Simulation summary

| compound | space group | theory | remark | result |
|---|---|---|---|---|
| W3Au5 | Im-3m | LDA | - | heat of formation 0.69 eV atom⁻¹ |
| Sc3InAlN5 | I4mm | PET-OMat-S (machine-learned potential) | without LO-TO splitting | highest optical phonon frequency at Γ 757 cm⁻¹ |